Calculated properties

HSE06 gives Se at a substitutional site (SeC) in cubic diamond (carbon) (q = +1, 1 unpaired spin) (remark: from a small supercell, whose images affect the defect strongly) a d(Se–C) to the closest C atom of 1.78 angstrom, a k<sub>stretch</sub>(Se–C) for the nearest C of 24.3 eV/Å², a Se–C distance (2nd to 3rd nearest C atoms) of 1.78 angstrom, a bond-stretching force constant between selenium and each of its 2nd to 3rd closest carbon atoms of 15.3 eV/Å², a distance between Se and its 4th closest C neighbour of 1.83 angstrom and a bond-stretching force constant k between Se and its 4th closest C atom of 15.1 eV/Å².